Calculated properties

We ran r2SCAN on LaPd₃ intermetallic (space group P6₃/mmc) and found that its shear modulus is 33 GPa and its Young's modulus is 89 GPa.
We ran r2SCAN on the iron palladium germanide FePd₂Ge₃ (space group Pnma) and found that its energy above competing phases is 52 meV/atom and its states at Fermi level is 0.27 per eV per atom.
We ran r²SCAN+U on CaNiMoO₆ (space group Pc) and found that its volume is 11.7 Å³ per atom.
We ran r2SCAN on La₂Ge₂VN₅ (space group P2₁) and found that its density is 5.71 g/cm³, its energy above competing phases is 65 meV/atom and its cohesive energy is 5.44 eV/atom.